polar orthorhombic HfO2 (Pca21), (100)-oriented surface, film 7.8 angstroms in thickness by DFT-PBE -> ionization potential (IP) 7.19 eV
TiGeSi2N4O2 (P1) by DFT-PBE -> V/N 13.5 Å3/atom